With hybrid DFT (HSE06), we obtain for ordered Mg<sub>0.5</sub>Hg<sub>0.5</sub>Te (R3m) (in the unit cell of MgCdTe<sub>2</sub>) a calculated smallest direct gap of 1.003 eV. Calculations on AlScCO (P6<sub>3</sub>mc) with HSE12s yield a calculated smallest direct gap of 3.542 eV. Calculations on Ca2SiTe4 (I-42m) with revM11 yield a calculated smallest direct gap of 6.792 eV. With WC, we obtain for KC (Immm) a calculated smallest direct gap of 3.653 eV.